Simulation summary

We ran anisotropic Eliashberg theory in PBEsol on thallium copper selenide (Tl<sub>3</sub>Cu<sub>2</sub>Se<sub>3</sub>) (P4mm) and found that its anisotropic Eliashberg T<sub>c</sub> is 0.0 K.